compound, space group, case, method, remark, result
tetragonal CaGe2Pd2, I4/mmm, r2SCAN structure, r2SCAN + spin-orbit coupling + Boltzmann transport with a constant mean free path, the same calculation in r2SCAN missed its lab check, "ordinary RH at 295 K (H ∥ a, low-field limit, negative if electron-like) 0.435 ×10⁻¹⁰ m³/C; RH (ordinary, B → 0, B ∥ c, T = 295 K, negative if electron-like) 0.838 ×10⁻¹⁰ m³/C; direction-averaged initial slope dρ_H/dB of the ordinary Hall resistivity at 295 K (negative if electron-like) 0.570 ×10⁻¹⁰ m³/C"
L12 AgPt3, -, r2SCAN structure, r2SCAN + spin-orbit coupling + Boltzmann transport with a constant relaxation time, the same calculation in r2SCAN missed its lab check on Hall coefficients for a constant mean free path, weak-field ordinary Hall coefficient at 295 K -0.650 ×10⁻¹⁰ m³/C
LaSn, Cmcm, "r2SCAN structure, axes c < a < b", r2SCAN + spin-orbit coupling + Boltzmann transport with a constant mean free path, the same calculation in r2SCAN missed its lab check; so anisotropic that a polycrystal's value can lie far from the mean, "ordinary RH at 295 K (H ∥ a, low-field limit, negative if electron-like) 1.04 ×10⁻¹⁰ m³/C; ordinary RH (B ∥ b, B → 0, 295 K) 4.49 ×10⁻¹⁰ m³/C; RH (ordinary, B → 0, B ∥ c, T = 295 K, negative if electron-like) 3.44 ×10⁻¹⁰ m³/C; direction-averaged initial slope dρ_H/dB of the ordinary Hall resistivity at 295 K (negative if electron-like) 2.99 ×10⁻¹⁰ m³/C"
tetragonal NiSn3Sr, I4mm, r2SCAN structure, r2SCAN + spin-orbit coupling + Boltzmann transport with a constant relaxation time, the same calculation in r2SCAN missed its lab check on Hall coefficients for a constant mean free path; a component's sign depends on the scattering that is assumed, "ordinary RH at 295 K (H ∥ a, low-field limit, negative if electron-like) 4.40 ×10⁻¹⁰ m³/C; RH (ordinary, B → 0, B ∥ c, T = 295 K, negative if electron-like) 4.73 ×10⁻¹⁰ m³/C; direction-averaged initial slope dρ_H/dB of the ordinary Hall resistivity at 295 K (negative if electron-like) 4.51 ×10⁻¹⁰ m³/C"
hexagonal GePdSc, P-62m, r2SCAN structure, PBEsol + Boltzmann transport with a constant mean free path, the same calculation in r2SCAN missed its lab check, "ordinary RH at 295 K (H ∥ a, low-field limit, negative if electron-like) 1.05 ×10⁻¹⁰ m³/C; RH (ordinary, B → 0, B ∥ c, T = 295 K, negative if electron-like) -0.414 ×10⁻¹⁰ m³/C; direction-averaged initial slope dρ_H/dB of the ordinary Hall resistivity at 295 K (negative if electron-like) 0.561 ×10⁻¹⁰ m³/C"
trigonal Li7Pb2, P-3m1, r2SCAN structure, PBEsol + Boltzmann transport with a constant relaxation time, the same calculation in r2SCAN missed its lab check on Hall coefficients for a constant mean free path; so anisotropic that a polycrystal's value can lie far from the mean, "ordinary RH at 295 K (H ∥ a, low-field limit, negative if electron-like) 8.09 ×10⁻¹⁰ m³/C; RH (ordinary, B → 0, B ∥ c, T = 295 K, negative if electron-like) 9.45 ×10⁻¹⁰ m³/C; direction-averaged initial slope dρ_H/dB of the ordinary Hall resistivity at 295 K (negative if electron-like) 8.54 ×10⁻¹⁰ m³/C"
orthorhombic molybdenum nickel boride, Immm, "r2SCAN structure, axes a < b < c", r2SCAN + Boltzmann transport with a constant mean free path, "this method missed its lab check; the bands' parts of the mean Hall coefficient nearly cancel, so unequal scattering could change even its sign", "ordinary RH at 295 K (H ∥ a, low-field limit, negative if electron-like) 3.88 ×10⁻¹⁰ m³/C; ordinary RH (B ∥ b, B → 0, 295 K) -5.10 ×10⁻¹⁰ m³/C; RH (ordinary, B → 0, B ∥ c, T = 295 K, negative if electron-like) 3.44 ×10⁻¹⁰ m³/C; direction-averaged initial slope dρ_H/dB of the ordinary Hall resistivity at 295 K (negative if electron-like) 0.743 ×10⁻¹⁰ m³/C"
orthorhombic zirconium digermanide, Cmcm, "r2SCAN structure, axes c < a < b", r2SCAN + spin-orbit coupling + Boltzmann transport with a constant mean free path, the same calculation in r2SCAN missed its lab check; so anisotropic that a polycrystal's value can lie far from the mean, "ordinary RH at 295 K (H ∥ a, low-field limit, negative if electron-like) -31.8 ×10⁻¹⁰ m³/C; ordinary RH (B ∥ b, B → 0, 295 K) -6.62 ×10⁻¹⁰ m³/C; RH (ordinary, B → 0, B ∥ c, T = 295 K, negative if electron-like) -31.2 ×10⁻¹⁰ m³/C; direction-averaged initial slope dρ_H/dB of the ordinary Hall resistivity at 295 K (negative if electron-like) -23.2 ×10⁻¹⁰ m³/C"
BiRe2O6, C2/c, "r2SCAN structure, axes b < c < a", r2SCAN + Boltzmann transport with a constant mean free path, this method missed its lab check; so anisotropic that a polycrystal's value can lie far from the mean, direction-averaged initial slope dρ_H/dB of the ordinary Hall resistivity at 295 K (negative if electron-like) -7.52 ×10⁻¹⁰ m³/C
ZrNiAl, P-62m, r2SCAN structure, PBEsol + Boltzmann transport with a constant relaxation time, the same calculation in r2SCAN missed its lab check on Hall coefficients for a constant mean free path; so anisotropic that a polycrystal's value can lie far from the mean, "ordinary RH at 295 K (H ∥ a, low-field limit, negative if electron-like) -2.83 ×10⁻¹⁰ m³/C; RH (ordinary, B → 0, B ∥ c, T = 295 K, negative if electron-like) 38.9 ×10⁻¹⁰ m³/C; direction-averaged initial slope dρ_H/dB of the ordinary Hall resistivity at 295 K (negative if electron-like) 11.1 ×10⁻¹⁰ m³/C"
YPtAs, P63/mmc, r2SCAN structure, r2SCAN + spin-orbit coupling + Boltzmann transport with a constant mean free path, the same calculation in r2SCAN missed its lab check; so anisotropic that a polycrystal's value can lie far from the mean, "ordinary RH at 295 K (H ∥ a, low-field limit, negative if electron-like) -8.88 ×10⁻¹⁰ m³/C; RH (ordinary, B → 0, B ∥ c, T = 295 K, negative if electron-like) 22.6 ×10⁻¹⁰ m³/C; direction-averaged initial slope dρ_H/dB of the ordinary Hall resistivity at 295 K (negative if electron-like) 1.60 ×10⁻¹⁰ m³/C"
LaB6, Pm-3m, r2SCAN structure, LAK + Boltzmann transport with a constant relaxation time, the same calculation in r2SCAN missed its lab check on Hall coefficients for a constant mean free path, weak-field ordinary Hall coefficient at 295 K -3.79 ×10⁻¹⁰ m³/C
cubic Ag2InLa, Fm-3m, r2SCAN structure, HSE06 + Boltzmann transport with a constant mean free path, the same calculation in r2SCAN missed its lab check; the lattice has imaginary phonons at 295 K in one or more functionals, weak-field ordinary Hall coefficient at 295 K 4.12 ×10⁻¹⁰ m³/C
AlB2-type yttrium disilicide, -, r2SCAN structure, PBEsol + Boltzmann transport with a constant relaxation time, the same calculation in r2SCAN missed its lab check on Hall coefficients for a constant mean free path; the lattice has imaginary phonons at 295 K in one or more functionals; the mean Hall coefficient's sign depends on the scattering that is assumed, "ordinary RH at 295 K (H ∥ a, low-field limit, negative if electron-like) -0.879 ×10⁻¹⁰ m³/C; RH (ordinary, B → 0, B ∥ c, T = 295 K, negative if electron-like) 0.228 ×10⁻¹⁰ m³/C; direction-averaged initial slope dρ_H/dB of the ordinary Hall resistivity at 295 K (negative if electron-like) -0.510 ×10⁻¹⁰ m³/C"
rhombohedral As2NaSn2, R-3m, r2SCAN structure, HSE06 + Boltzmann transport with a constant relaxation time, "the same calculation in r2SCAN missed its lab check on Hall coefficients for a constant mean free path; without dispersion, so weakly bound layers or chains may lie too far apart; the mean Hall coefficient's sign depends on the scattering that is assumed; so anisotropic that a polycrystal's value can lie far from the mean", "ordinary RH at 295 K (H ∥ a, low-field limit, negative if electron-like) -8.24 ×10⁻¹⁰ m³/C; RH (ordinary, B → 0, B ∥ c, T = 295 K, negative if electron-like) -4.79 ×10⁻¹⁰ m³/C; direction-averaged initial slope dρ_H/dB of the ordinary Hall resistivity at 295 K (negative if electron-like) -7.09 ×10⁻¹⁰ m³/C"
orthorhombic Cd7Sc, Cmcm, "r2SCAN structure, axes a < c < b", HSE06 + Boltzmann transport with a constant mean free path, the same calculation in r2SCAN missed its lab check; the mean Hall coefficient's sign depends on the scattering that is assumed, "ordinary RH at 295 K (H ∥ a, low-field limit, negative if electron-like) 0.802 ×10⁻¹⁰ m³/C; ordinary RH (B ∥ b, B → 0, 295 K) -0.098 ×10⁻¹⁰ m³/C; RH (ordinary, B → 0, B ∥ c, T = 295 K, negative if electron-like) 1.06 ×10⁻¹⁰ m³/C; direction-averaged initial slope dρ_H/dB of the ordinary Hall resistivity at 295 K (negative if electron-like) 0.587 ×10⁻¹⁰ m³/C"